Computed values

Crystal, Symmetry, Functional, DOS near E_F (about ±0.4 eV) [states/eV per atom]
Ba3SnN, "P63/mmc, #194", PBEsol, 0.807
Y4C5, "Pbam, #55", OFR2, 0.364